First-principles data

formula	case	functional	remark	backward pull on the Zn atom 169.39 fs into the trajectory [eV/Å]	backward pull on the Zn atom 217.39 fs into the trajectory [eV/Å]
unterminated wurtzite-phase ZnO(10-10)	recoil ejection of Zn from the surface, PKA: Zn, 3 Zn-O bonds to the surface, depth 0.34 Å below the highest atom, recoil energy 10.81 eV at polar angle 50° from the outward normal, random unblocked azimuth, 1.34 nm² cell, 0 K, single MD trajectory	r²SCAN molecular dynamics	may be off, as the trajectory didn't conserve energy well	0.25	0.13